Simulation summary

We ran DFT-LDA on Ta6W (I4/mmm, no. 139) and found that its density of electronic states g(E) within roughly 0.2 eV on either side of the Fermi level is 1.186 states/eV per atom.
When TaZrSe2 (P63/mmc) is calculated with AM05, the density of electronic states g(E) within roughly 0.2 eV on either side of the Fermi level is 0.949 states/eV per atom.
We ran HSE06 hybrid DFT on GaV3 (P63/mmc, no. 194) (remark: doubtful: the average over energy may be far from the value at the Fermi level itself, and can even change the other way) and found that its density of electronic states g(E) within roughly 0.2 eV on either side of the Fermi level is 0.705 states/eV per atom.
When Al6IrNiPt2 (P3m1, no. 156) is calculated with r2SCAN+rVV10, the density of electronic states g(E) within roughly 0.2 eV on either side of the Fermi level is 0.272 states/eV per atom.
When Zr2Hf3N4 (C2/m, no. 12) (-1.2% biaxial strain in the (001) plane) is calculated with r2SCAN meta-GGA, the density of electronic states g(E) within roughly 0.2 eV on either side of the Fermi level is 0.321 states/eV per atom, the elastic strain energy is 5.717 meV/atom and the average in-plane stress (tensile positive) is -5.845 GPa.
When Zn2Cr4CN (P-3m1, no. 164) is calculated with HSE06 hybrid DFT, the density of electronic states g(E) within roughly 0.2 eV on either side of the Fermi level is 0.438 states/eV per atom.
When NiFe7 (Pmmm, no. 47) is calculated with DFT (PBEsol), the density of electronic states g(E) within roughly 0.2 eV on either side of the Fermi level is 1.186 states/eV per atom, the spin polarization near the Fermi level is -11.55 % and the largest atomic spin magnetic moment is 2.549 μ_B.
We ran DFT (PBEsol) on Al4NiFeRu2 (P4mm, no. 99) and found that its density of electronic states g(E) within roughly 0.2 eV on either side of the Fermi level is 0.706 states/eV per atom, its spin polarization near the Fermi level is -22.07 %, its arithmetic mean of the Voigt and Reuss shear moduli is 109.2 GPa, its E_VRH is 276.6 GPa, its elastic constant C11 is 298.4 GPa and its elastic constant C12 is 145.9 GPa.